Tl2GeS3 (space group P-1, no. 2); r2SCAN+rVV10; density: 6.06 g/cm³; energy above competing phases: -7 meV/atom; cohesive energy: 3.50 eV/atom [experiment: density = 5.95 g/cm³ (triclinic, calculated from measured cell, X-ray)]
Li2Pt (space group P6/mmm, no. 191); r2SCAN meta-GGA; density: 8.66 g/cm³; energy above competing phases: -53 meV/atom; cohesive energy: 3.50 eV/atom; states at Fermi level: 0.22 per eV per atom
Cu2ZnGeTe4 (space group I-42m); r2SCAN+rVV10; density: 6.02 g/cm³; cohesive energy: 3.21 eV/atom; states at Fermi level: 0.035 per eV per atom [experiment: density = 6.067 g/cm³ (stannite, 300 K, X-ray)]
DyFe6GaGe5 (space group P-6m2, no. 187); r2SCAN meta-GGA; density: 8.33 g/cm³; energy above competing phases: 12 meV/atom
CdZn4Se4S (space group Imm2); r2SCAN meta-GGA; density: 5.17 g/cm³; energy above competing phases: 13 meV/atom; cohesive energy: 2.85 eV/atom
TbCrSe3 (space group Pnma); r2SCAN+rVV10; density: 7.18 g/cm³; energy above competing phases: 24 meV/atom
BiCu7O12 (space group Im-3, no. 204); r2SCAN+U; density: 7.27 g/cm³; energy above competing phases: 115 meV/atom
Y2MnAl3 (space group R-3m, no. 166); r2SCAN meta-GGA; density: 4.32 g/cm³; energy above competing phases: -26 meV/atom; cohesive energy: 4.21 eV/atom; states at Fermi level: 0.52 per eV per atom
Cu2SiSe3 (space group Cc); r2SCAN meta-GGA; density: 5.25 g/cm³; energy above competing phases: 19 meV/atom; cohesive energy: 3.69 eV/atom [experiment: density = 5.237 g/cm³ (β, monoclinic, X-ray density)]
Dy2FeSi2 (space group C2/m, no. 12); r2SCAN meta-GGA; density: 7.54 g/cm³; energy above competing phases: 20 meV/atom; states at Fermi level: 0.41 per eV per atom
Pd3Se2 (space group R32); r2SCAN meta-GGA; density: 8.38 g/cm³; energy above competing phases: 16 meV/atom; cohesive energy: 3.78 eV/atom; states at Fermi level: 0.37 per eV per atom
ZnAlBS4 (space group I-4, no. 82); r2SCAN meta-GGA; density: 2.93 g/cm³; energy above competing phases: 28 meV/atom; cohesive energy: 4.19 eV/atom
ilmenite-type magnesium metastannate (space group R-3, no. 148); r2SCAN meta-GGA; density: 5.62 g/cm³; energy above competing phases: 9 meV/atom; cohesive energy: 5.01 eV/atom
SeS7 (space group P1, no. 1); r2SCAN+rVV10; density: 2.40 g/cm³; energy above competing phases: 23 meV/atom; cohesive energy: 2.98 eV/atom
GdInO3 (space group P63cm); r2SCAN meta-GGA; density: 7.38 g/cm³; energy above competing phases: -5 meV/atom; cohesive energy: 5.78 eV/atom
Fe7Ni3 (space group C2/m, no. 12), spin-paired calculation; r2SCAN meta-GGA; density: 9.36 g/cm³; cohesive energy: 4.05 eV/atom; states at Fermi level: 1.627 per eV per atom
V5Si3N (space group P6_3/mcm, no. 193); r2SCAN meta-GGA; density: 5.52 g/cm³; energy above competing phases: 33 meV/atom; cohesive energy: 5.46 eV/atom; states at Fermi level: 0.65 per eV per atom
Sc2ZnN (space group Cmcm, no. 63); r2SCAN meta-GGA; density: 4.67 g/cm³; energy above competing phases: 56 meV/atom; cohesive energy: 4.82 eV/atom; states at Fermi level: 0.44 per eV per atom
GdMg5Sb4 (space group P-3m1, no. 164); r2SCAN meta-GGA; density: 4.72 g/cm³; energy above competing phases: 32 meV/atom; cohesive energy: 2.90 eV/atom; states at Fermi level: 0.28 per eV per atom
WOsBe (space group Ima2, no. 46); r2SCAN meta-GGA; density: 17.26 g/cm³; energy above competing phases: -47 meV/atom; cohesive energy: 6.87 eV/atom; states at Fermi level: 0.58 per eV per atom
AgAlTeSe (space group Cc, no. 9); r2SCAN meta-GGA; density: 5.14 g/cm³; energy above competing phases: 14 meV/atom; cohesive energy: 3.39 eV/atom
Fe3Rh (space group P-6m2, no. 187); r2SCAN meta-GGA; density: 8.82 g/cm³; energy above competing phases: 224 meV/atom; cohesive energy: 4.80 eV/atom; states at Fermi level: 1.05 per eV per atom
Ge2Te3 (space group P-31m); vdW-DF-cx; density: 6.13 g/cm³; energy above competing phases: 48 meV/atom; states at Fermi level: 0.40 per eV per atom
NiIr2Se4 (space group C2/m, no. 12); r2SCAN meta-GGA; density: 9.49 g/cm³; energy above competing phases: 95 meV/atom; cohesive energy: 4.42 eV/atom; states at Fermi level: 0.09 per eV per atom